We ran optB88-vdW//rev-vdW-DF2 on Ni/Si-terminated NiSi(111) precovered with 1.9 (EtCp) per nm², with Si2Cl6 adsorbed (1.54 nm² of surface per periodic cell) (remark: the same calculation in rev-vdW-DF2 missed its lab check on clean surfaces) and found that its adsorption energy (negative values indicate binding) is -0.84 eV.